First-principles data

Compound; Symmetry; Functional; Result
ScV2O6; Cm, no. 8; r2SCAN+U; bulk modulus K 138 GPa
CaGaSnH; P3m1, no. 156; r2SCAN shifted to the HSE06 gap; "theoretical optical absorption onset relative to Eg 0.89 eV; lowest photon energy with direct absorption coefficient α_dir ≥ 10 μm⁻¹ 1.90 eV; 589 nm absorption coefficient due to k-conserving transitions 16 per μm; ideal solar cell efficiency η (thickness L = 0.5 μm, direct absorption) 9.3 %"
Cr2Fe5; I4/mmm, no. 139; r²SCAN; DOS(EF) 0.58 per eV per atom
La2SeS2; P-3m1, no. 164; r2SCAN+rVV10; "number of electrons in occupied 5d states per La atom 1.7; number of electrons in occupied 4f states per La atom 0.2; lanthanum 4f band centre (filled states only, valence band top at zero) -1.27 eV; number of electrons in occupied 4p states per Se atom 4.8; selenium 4p band centre (filled states only, valence band top at zero) -1.53 eV; number of electrons in occupied 3p states per S atom 4.7"
K2BaPuO4; P2/m, no. 10; r2SCAN shifted to the HSE06 gap; "n at 589 nm along the indicatrix axis 40° from the crystallographic c axis 1.78; n (E ∥ b, λ = 589 nm) 1.88; refractive index for 589 nm light polarised at an angle of 19° to the a-axis 1.95"
BaPd2SnS4; C2, no. 5; r²SCAN; "electron effective mass along b 0.62 m0; effective mass of electrons at an angle of 13° to the normal of the (100) plane 0.75 m0; me* at 13° from c 0.77 m0"
NbW3S8; Pmm2, no. 25; r2SCAN+rVV10; ΔEf -0.98 eV atom⁻¹
CsBa2LaBr8; Pmmm; r2SCAN+rVV10; "electron effective mass for density of states calculations 24 m0; effective density of states for electrons at room temperature 3e+21 cm^-3; ΔE to next CB 0.00 eV; valence-band hole effective mass 1.5 m0; hole density-of-states effective mass 4.1 m0; effective DOS Nv (T = 300 K) 2.1e+20 cm^-3"
TiZnGaAl; Pmmm, no. 47; r²SCAN; "Im ε_inter at ħω = 3 eV 14; Im ε_inter at ħω = 5 eV 17"
TaWMoMn; F-43m, no. 216; r²SCAN; "Im ε_inter at ħω = 0.5 eV 75; Im ε_inter at ħω = 0.75 eV 26; Im ε_inter at ħω = 1 eV 26; Im ε_inter at ħω = 1.25 eV 49; Im ε_inter at ħω = 1.5 eV 64; Im ε_inter at ħω = 2 eV 39"
Y6PdBi2; P-62m, no. 189; r2SCAN+rVV10; bulk modulus K 63 GPa
Y2Ni3; Cmce, no. 64; r²SCAN; "principal EFG component Vzz at the Y site 4.15 ×10²¹ V/m²; quadrupole asymmetry parameter for yttrium 0.77"
ZrPt9Sn2; P4/mmm, no. 123; r²SCAN; "modulus of elasticity in shear 73.6 GPa; modulus of elasticity in tension 199 GPa; Poisson ratio 0.35; D_calc 17.7 g cm⁻³; incompressibility K 225 GPa; universal anisotropy index A^U 0.29"
BaAg4Cu3F12; Im-3, no. 204; r²SCAN; "electron effective mass for density of states calculations 7.4 m0; effective density of states for electrons at room temperature 5.1e+20 cm^-3; gap to the next-higher conduction band in the same spin channel 0.00 eV; energy separation to the opposite-spin conduction band minimum 0.72 eV; valence-band hole effective mass 2.6 m0; hole density-of-states effective mass 4.2 m0"
ZnNi5Se8; F-43m, no. 216; r²SCAN; DOS(EF) 0.46 per eV per atom
CaCuAs2; Cmcm, no. 63; r²SCAN; "Im ε_inter at ħω = 0.5 eV 21; Im ε_inter at ħω = 0.75 eV 11; Im ε_inter at ħω = 1 eV 8.2; Im ε_inter at ħω = 1.25 eV 6.3; Im ε_inter at ħω = 1.5 eV 5.7; Im ε_inter at ħω = 2 eV 7.2"
Al2O3; C2/m; r²SCAN; "number of electrons in occupied 3p states per Al atom 0.7; aluminum 3p band centre (filled states only, valence band top at zero) -4.79 eV; number of electrons in occupied 2p states per O atom 5.2; oxygen 2p band centre (filled states only, valence band top at zero) -3.69 eV"
HfCu2Au8; C2/m, no. 12; r²SCAN; "number of electrons in occupied 5d states per Hf atom 3.1; occupied Hf 5d band centre relative to EF -3.57 eV; number of electrons in occupied 3d states per Cu atom 9.8; occupied Cu 3d band centre relative to EF -2.36 eV; number of electrons in occupied 5d states per Au atom 9.7; occupied Au 5d band centre relative to EF -4.87 eV"
W2RhIr9; P4/mmm, no. 123; r²SCAN; theoretical band gap Eg 0.00 eV
ScZrGe4; Amm2, no. 38; r²SCAN; bulk modulus K 99 GPa
Ti2CoPt9; P4/mmm; r²SCAN; "intraband plasma frequency 3.18 eV; r.m.s. Fermi speed 3.16 ×10⁵ m/s; ρ0λ product 17.9 ×10⁻¹⁶ Ω m²; plasma frequency along the direction where it is lowest 3.17 eV; maximum plasma frequency 3.21 eV; product of bulk resistivity and mean free path (ρ0λ) along the optimal axis 17.5 ×10⁻¹⁶ Ω m²"
Y2SnSe; I41/amd, no. 141; r2SCAN+rVV10; "lightness in the CIE L*a*b* color space 69; color coordinate a* 0.00; yellowness (b*) 2; C*ab 2"
PbZnCl4; I41/amd, no. 141; r2SCAN+rVV10 shifted to the HSE06 gap; "lowest photon energy with direct absorption coefficient α_dir ≥ 1 μm⁻¹ 5.10 eV; theoretical optical absorption onset relative to Eg 0.08 eV; lowest photon energy with direct absorption coefficient α_dir ≥ 10 μm⁻¹ 5.18 eV; 589 nm absorption coefficient due to k-conserving transitions 0.00 per μm; ideal solar cell efficiency η (thickness L = 0.5 μm, direct absorption) 0.0 %"
Zr2Al4C5; R-3m, no. 166; r²SCAN; "modulus of elasticity in shear 138 GPa; modulus of elasticity in tension 334 GPa; Poisson ratio 0.21; D_calc 4.40 g cm⁻³; incompressibility K 193 GPa; universal anisotropy index A^U 0.05"